First-principles data

We ran GW (G0W0@r²SCAN) on Mg5STe2Se2 [Cm] and found that its calculated electronic band gap is 3.62 eV.